transition-state theory on r²SCAN+rVV10 predicts that a single Co adatom on Cu(111) with Pd in a quarter of its top layer (remark: not checked against measurements; the added element's arrangement is assumed; only a scale, as the barrier is under 3 kT) has a hopping rate per path in the easiest direction at 400 °C of 1.3e+11 s⁻¹.
transition-state theory on PBEsol with r²SCAN+rVV10's prefactor gives a lone Al adatom on biaxially stretched graphene (3% tensile strain) (remark: the same calculation in r2SCAN+rVV10 missed its lab check on barriers) a hopping rate per path in the easiest direction at 25 °C of 7e+09 s⁻¹, a hopping rate per path in the easiest direction at 100 °C of 2.2e+10 s⁻¹ and a hopping rate per path in the easiest direction at 250 °C of 8.1e+10 s⁻¹.